Compound; Symmetry; System; Theory; Remark; Result; observed
CuHfSiP; P4/nmm; -; HSE06; -; calculated band gap 0.00 eV; -
Ta5Cr2; R-3m; -0.75% biaxial strain in the (0001) plane; optPBE-vdW; -; "density of states within about 0.2 eV of the Fermi level 1.152 states/eV per atom; energy relative to the unstrained cell 1.854 meV/atom; mean in-plane stress, positive in tension -2.162 GPa"; -
TaGa2SbO8; Cmmm; -; AK13; -; "mean electronic relative permittivity 4.206; long-wavelength refractive index (mean over directions) 2.051"; -
YHCl2; P63/mmc; +0.5% axial strain in the [1-100] direction; r²SCAN+D3(BJ); -; mean transverse strain -0.105 %; -
IrCr8; I4/mmm; +3% axial strain in the [001] direction; AM05; -; density of states within about 0.2 eV of the Fermi level 1.102 states/eV per atom; -
Ca2Ti2As2OCl2; I4/mmm; +1.5% biaxial strain in the (001) plane; PBEsol; -; net magnetic moment 0.00 μB/atom; -
ordered MgS0.25Se0.75; Pmm2; -; PBEsol; -; "shear modulus (Hill average) 15.75 GPa; Young's modulus (Hill average) 42.75 GPa; Poisson's ratio (Hill average) 0.357; longitudinal speed of sound in a polycrystal 4.847 km/s; transverse speed of sound in a polycrystal 2.285 km/s"; -
NbFePb2O6; Fm-3m; -; MVS; not the ground state; largest spin moment on one atom 4.155 μB; PbFe0.5Nb0.5O3 (alloy, rhombohedral perovskite, R3): ordered moment = 2.55 μB (polycrystal, for Fe, 4.2 K, neutron diffraction)
Zr2CoNiSi2; R-3m; -; HSE06; -; density of states within about 0.2 eV of the Fermi level 0.533 states/eV per atom; -
Zn2Mg2STe3; R3m; -; r2SCAN; -; hole mass (harmonic mean over directions) 0.375 m_e; -
LuBiO4; I41/a; -; HSE06; doubtful; hole mass (harmonic mean over directions) 2.826 m_e; -
Ba3Mg2Cu2As4; P-3m1; +2% uniaxial strain along [11-20]; PBEsol; doubtful: the gap is so narrow that the bands may be inverted; hole mass (harmonic mean over directions) 0.130 m_e; -